Calculated properties

[r²SCAN+rVV10] bare TiN(100), reaction RuCpEt(CO)2 → Ru(C5H5)Et(CO)* + CO* (RuCpEt(CO)2 = dicarbonyl(cyclopentadienyl)(ethyl)ruthenium) at a full inhibitor layer of butanethiol (bound by BuSH → C4H9S* + ½ H2; 5.6 per nm²), less one molecule per cell,, 1.78 nm² cell (remark: a spectator ligand has slipped on or left its metal; an unconfirmed saddle; the inhibitors move aside, over an unknown barrier; the reference layer relaxed to a lower form): Bader charge of the reacting Ti atom at the transition state = 1.87 e, Bader charge of the reacting Ru atom at the transition state = 0.85 e, Bader charge of the reacting C atom at the transition state = 0.60 e